DFT results

Task: estimate the GAM result for CoNi$_4$Nb (#216).
Answer: density of states within about 0.2 eV of the Fermi level 1.052 states/eV per atom, spin polarisation near the Fermi level -54.35 % and largest spin moment on one atom 1.771 μB

Q: What does r²SCAN+SOC give for NiPt$_2$Fe (#10)?
A: The density of states within about 0.2 eV of the Fermi level is 0.698 states/eV per atom, the largest spin moment on one atom is 3.240 μB and the largest orbital moment on one atom, in size is 0.068 μB.